At the harmonic transition-state theory on rev-vdW-DF2 level, cyclo[CCHCHCHCH](ads) → CHCHCHCHC(ads) on the Si-terminated (110) surface of Mo5Si3 (remark: this method missed its lab check on barriers) shows a log10(k_1/s⁻¹), forward step, T = 200 °C of 2.8, a log10(k_1/s⁻¹), forward step, T = 300 °C of 4.5, a log10(k_1/s⁻¹), forward step, T = 400 °C of 5.8 and a log10(k_−1/s⁻¹), reverse step, T = 300 °C of 4.7.
According to optB88-vdW//rev-vdW-DF2, the C2H2 + O → CHC + OH reaction with all species adsorbed on Rh(100) (remark: the same calculation in rev-vdW-DF2 missed its lab check) has an E_TS − E_IS, with the reactants adsorbed separately as the initial state of 1.31 eV.
According to RPBE//r2SCAN+rVV10, the ligand transfer F* + SOCl2 → Cl* + SOFCl, which hands Cl to a top Zr atom (originally bonded to 6 F) on β-phase ZrF4(-111) (surface area of 1.80 nm² per cell) (remark: r2SCAN+rVV10 missed its lab check on barriers; the barrier may be largely the molecule's release from another site) has an activation barrier relative to the adsorbed state of 1.06 eV, an E_TS relative to the separated reactants of 1.54 eV and a reverse barrier height referenced to the adsorbed products of -0.03 eV.
At the r2SCAN with a full core hole level, an O atom (neighbours Ga at 1.89 Å (which has 4 O), Zn at 2.06 Å (6 O), Ga at 2.12 Å (5 O), In at 2.14 Å (5 O)) in a-In–Ga–Zn–O with cation ratio In:Ga:Zn = 3:1:2 (defect-free, melt-quenched sample 6, broadened by 1 eV, energy scale aligned to the experimental peak of ZnO) (remark: not checked against measurements; a learned potential made the glass) shows an oxygen K-edge photoabsorption cross section at peak 1 of 3 of 1.06 Mb, an O K-edge XANES peak height (absolute cross section, 2nd of 3 peaks) of 0.91 Mb and an O K-edge absorption cross section at the 3rd of 3 peaks of 0.39 Mb.
According to optB88-vdW//rev-vdW-DF2, adsorbed SiH3SiH2SiH2 on the silicon-terminated (111) surface of C54-phase TiSi2 already bearing 5.9 iodine adatoms per square nanometer (in-plane cell area 1.36 nm²) (remark: the same calculation in rev-vdW-DF2 missed its lab check on clean surfaces; the surface itself rearranges; an adsorbed state may be short-lived; the layer has a lower arrangement that the search missed) has a formation energy with SiH4(g) and H2(g) as reference states of -0.45 eV and a ΔΔE_ads vs. clean surface (positive = weaker binding) of 0.16 eV.
At the DD-PBE0 on HSE06 geometries level, the O_N–Zr_Al complex in 2H-AlN (charge -1, spin 1/2, about Cs symmetry, nucleus: Al with 3 N at 1.93 to 1.96 Å, 2.7 Å from the atom with the most spin) (remark: the isotropic part lacks core polarization) shows a ²⁷Al Fermi contact coupling A_iso of -77.4 MHz and a ²⁷Al anisotropic hyperfine constant b (A∥ = a + 2b) of -5.24 MHz.
According to HSE06 hybrid DFT, Ti on Hf's site next to interstitial H in HfZrO4 (space group Pc) (polar orthorhombic phase, Hf and Zr in alternate (001) planes, charge -3, spin 1, about C1 symmetry, nucleus: Hf with 7 O at 2.04 to 2.28 Å, 3.53 Å from the atom with the most spin) (remark: hardly checked against measurements for such a metal; the isotropic part lacks core polarization) has a smallest-magnitude principal value of the ¹⁷⁷Hf hyperfine tensor of 2.15 MHz, a ¹⁷⁷Hf HFC principal value A_ii (second largest in magnitude) of 2.33 MHz and a principal component of A(¹⁷⁷Hf) with the largest absolute value of 2.64 MHz.
At the CCSD(T)//ωB97X-D3(BJ) level, the gas-phase protolysis Nb(NH2)2Cl3 + NH3 → Nb(NH2)3Cl2 + HCl (remark: the same calculation in ωB97M-V missed its lab check on activation energies; the saddle lies below the separated products; its basis overbinds saddles with such heavy atoms, so the barrier is probably too low) shows a singlet TS enthalpy relative to isolated reactants (T = 298 K) of 31.5 kJ mol⁻¹.
According to r2SCAN+rVV10, the reaction S-S + H2O → S-OH + H-S of one molecule with one S-S bond in amorphous GeS2 network (at one 2.02 Å bond picked as typical, with the attacked S bonded to 1 S and 1 Ge, and the leaving S to 1 S and 1 Ge at an angle of 105° to the bond, at the transition state) (remark: a learned potential made the glass; the highest of 2 saddles) has a partial-Hessian imaginary frequency (remaining host atoms fixed) of 471 cm⁻¹, a distance of the leaving S from the S under attack of 2.06 angstrom, a S–O distance (attacked atom to the molecule's O) of 2.00 angstrom, a distance between the O of the molecule and the transferred H of 1.74 angstrom and an internuclear distance r from the migrating H to the leaving-group S of 1.40 angstrom.
At the rev-vdW-DF2 level, MoO2F2 adsorbed on Mo(110) already carrying 10.7 NH adsorbates per square nanometre (in-plane cell area 1.12 nm²) (remark: the layer rearranges into a higher form than its reference, and a lower one may exist) shows a net Bader charge of the adsorbate of -1.85 e, a change in surface work function after adsorption of 1.14 eV and a highest harmonic vibrational frequency of the adsorbate of 600 cm⁻¹.
According to r2SCAN meta-GGA, the C_N–S_N complex in zinc blende BN (charge state 0) (remark: such values missed their lab check, which had only other elements) has an initial-state B 1s core-level shift ΔE_B with respect to the perfect crystal for the atom at 1.0 Å from the defect centre of -1.13 eV, an initial-state chemical shift of the B 1s binding energy with respect to the defect-free host, averaged over 2 atoms located 2.0 Å from the center of the defect of -1.13 eV, an initial-state chemical shift of the B 1s binding energy with respect to the defect-free host, averaged over 2 atoms located 2.2 Å from the center of the defect of 0.08 eV, an initial-state B 1s core-level shift ΔE_B with respect to the perfect crystal for the atom at 2.7 Å from the defect centre of -1.26 eV and an initial-state B 1s core-level shift ΔE_B with respect to the perfect crystal for the atom at 2.9 Å from the defect centre of 0.11 eV.
At the HSE06 hybrid DFT level, a Bi_Zr center in monoclinic ZrO2 (charge 0, spin 1/2, about C1 symmetry, nucleus: O with 3 Zr at 2.16 to 2.24 Å and 1 Bi at 2.27 Å, 2.27 Å from the atom with the most spin) (remark: this charge is never the stable one) shows a spin-up minus spin-down p occupation in the atom's PAW sphere of 0.118 electrons.
At the r2SCAN on r2SCAN+rVV10 geometries level, a C atom (bonded to 3 H and C) of intact adsorbed EtSH on bare In0.5Ga0.5As(110) surface (areal coverage of 0.69 per square nanometer) (remark: the alloy is an ordered stand-in) shows a ground-state partial charge on C from Bader analysis of 0.05 e, a Bader charge of C with the core hole (hole charge included) of -1.09 e and a core-hole-induced increase in the adsorbate's Bader electron count (overestimates CT) of 0.19.
At the CCSD(T)//ωB97X-D3(BJ) level, the gas-phase ion-pair formation e⁻ + GeF4(PH3) → GeF3(PH3)⁺ + F⁻ + e⁻ (remark: not checked against measurements) shows a thermochemical reaction threshold ΔE(0 K) of 8.87 eV.
According to HISS, an N vacancy near the interface of SiO2 on GaN(1-100) (6.2 Å into the GaN from interface 1, total charge +1, reaction: the N vacancy + H2 → 2 H on its cations) (remark: one path at one site in one model; not checked against measurements) has a reverse activation energy of 2.15 eV.
According to HSE06 hybrid DFT, a Ca_Al center in alpha-AlF3 (space group R-3c) (remark: a further charge may be stable; not checked against measurements) has a lower limit of the stable charge states of -1 e.
According to ωB97M-V/C-PCM//B3LYP-D4, the reaction of the SiGe model cluster Ge(SiH3)2(OH)-SiH3 with OH⁻ and N(CH3)4⁺ in water that breaks the Ge–Si bond (associative reaction path, 1 M etchant as a preformed complex, 3 added explicit waters) (remark: this method missed its lab check; no saddle was found, so a constrained structure stands in for it) has a free energy of the second transition state (Ge–Si bond breaking) relative to the isolated reactants at 25 °C of 72.5 kJ mol⁻¹.
According to DD-r2SCAN, a Cr_Al center in zinc blende AlAs (net spin moment: 2 μB for charge +1, 3 μB for charge 0) (remark: may be a broken-symmetry spin state; such values missed their lab check) has a Franck–Condon relaxation energy in charge state +1 after a vertical transition from charge state 0 of 0.19 eV, a Huang–Rhys S of the final charge state +1 after a vertical transition at the geometry of charge state 0 of 11, a ħΩ (charge +1, +1/0 configuration coordinate) of 15 meV, a Franck–Condon relaxation energy in charge state 0 after a vertical transition from charge state +1 of 0.20 eV, a Huang–Rhys S of the final charge state 0 after a vertical transition at the geometry of charge state +1 of 11 and a ħΩ (charge 0, +1/0 configuration coordinate) of 16 meV.
According to r2SCAN meta-GGA, a Zn atom (with a share of the trapped electrons; neighbours O at 1.92, 2.22 and 2.30 Å; nearest metal Zn at 2.39 Å; 1.66 Å from the defect) at an O vacancy holding one H (charge -1; as H on metal; the missing O was bonded to 1 Ga and 3 Zn; nearest metals Zn at 1.7 Å, Ga at 1.7 Å, Zn at 1.8 Å, Zn at 2.1 Å and Zn at 3.7 Å) in non-crystalline Ga-Zn oxide of metal composition Ga:Zn = 1:1 (remark: not checked against measurements; a learned potential made the glass; it may ionize in a larger cell; metals trap two of the electrons; without the cell's charged background, about 0.2 eV higher per unit of positive charge; with the core hole its sign may differ) has a Zn 1s binding energy shift in the initial-state approximation, relative to the Zn mean in the pristine film of 0.30 eV and a change in the atom's initial-state Zn 1s binding energy on introducing the defect of 0.17 eV.
At the B3LYP-D4/C-PCM level, the fifth transition state in the aqueous cleavage of the Si-N bond of SiF3-NHSi(CH3)3 (a cluster model of SiCN) by water (helped by H3PO4) (3 further explicit waters, etchant at 1 mol/L, associative path; at this point: Si-N breaks) shows a Si–N_LG distance (LG: leaving group) of 2.988 angstrom and a magnitude of the imaginary frequency ν‡ of 86 cm⁻¹.
According to r2SCAN meta-GGA, Nb impurity in Ni2 Si1 (space group Pnma) (Δμ_i ≤ 0 and vacancy E_f ≥ 0 as the only bounds on the rich limits, no limits from other compounds) (remark: this method missed its lab check) has a Ni-rich equilibrium activation enthalpy of diffusion via V_Ni, with its most stable site as the zero of energy of 3.44 eV and a Si-rich equilibrium activation enthalpy of diffusion via V_Ni, with its most stable site as the zero of energy of 1.93 eV.
According to harmonic transition-state theory on rev-vdW-DF2, TiF4* + Si* → TiF3* + SiF* on the Si/Ti-terminated Ti5Si3(0001) surface (remark: this method missed its lab check on barriers; the program warned about an electronic state; a lower path, on which other bonds change too, may exist) has a log₁₀(k_1/s⁻¹), forward step, per site with θ = 1 for each adsorbed reactant, T = 200 °C of -1.5, a log₁₀(k_1/s⁻¹), forward step, per site with θ = 1 for each adsorbed reactant, T = 300 °C of 1.0, a log₁₀(k_1/s⁻¹), forward step, per site with θ = 1 for each adsorbed reactant, T = 400 °C of 2.8 and a 300 °C reverse rate constant per site at unit coverages, log10(k/s⁻¹) of 0.6.
According to rev-vdW-DF2 on r2SCAN+rVV10 geometries, the reaction P-O + HBr → P-Br + H-O of one molecule with one P-O bond in P2O5-SiO2 glass with an atomic ratio Si:P of 8:1 (model composition Si32P4O74) (at a single 1.58 Å bond chosen to give a low transition state and a low product, with the attacked P bonded to 4 O and the departing O bonded to 1 P and 1 Si at 143° to the bond) (remark: the same calculation in r2SCAN+rVV10 missed its lab check on reaction energies; the glass is a bond-switching model) has a reaction energy relative to the gas-phase molecule and the pristine glass (negative = exothermic) of -0.16 eV.
At the r2SCAN+rVV10 level, Sr-doped monoclinic HfO2 (P21/c) with Sr on 3.12% of cation sites and charge-compensating vacancies on 1.56% of O sites (coherent with the (001) plane of the polar phase at +2% biaxial strain, in its own most stable orientation, one SQS supercell (Hf31SrO63)) (remark: not checked against measurements) shows a film energy relative to the polar orthorhombic phase (Pca2_1) film of -60.8 meV per formula unit.